Sc3Zr2Co4Pd6Al5 (I-4m2) by r2SCAN → crystal density 7.15 g/cm³, energy above the convex hull of competing phases 51 meV atom⁻¹, energy of cohesion 4.98 eV/atom, N(EF) 0.42 per eV per atom
TaRhZn (P4/mmm) by r2SCAN → crystal density 12.81 g/cm³, energy above the convex hull of competing phases 34 meV atom⁻¹, N(EF) 0.42 per eV per atom
Ag3InHfO5 (P31m) by r2SCAN → crystal density 7.78 g/cm³
hexagonal Al₂Co (P6̄2m) by r2SCAN → crystal density 4.90 g/cm³, energy above the convex hull of competing phases 106 meV atom⁻¹, energy of cohesion 4.30 eV/atom, N(EF) 0.31 per eV per atom
triclinic BaI₆Ru (P1̄) by r2SCAN+rVV10 → crystal density 5.28 g/cm³, energy above the convex hull of competing phases 58 meV atom⁻¹, energy of cohesion 3.01 eV/atom
monoclinic CsFeH₇Mg (C2) by r2SCAN → crystal density 3.05 g/cm³, energy above the convex hull of competing phases 32 meV atom⁻¹, energy of cohesion 2.54 eV/atom
tetradymite-type Sb₂SeTe₂ by r2SCAN+rVV10 → crystal density 6.18 g/cm³, energy above the convex hull of competing phases -12 meV atom⁻¹, energy of cohesion 2.86 eV/atom
trigonal AlN₃O₉ (P3̄c1) by r2SCAN → crystal density 1.94 g/cm³, energy of cohesion 4.10 eV/atom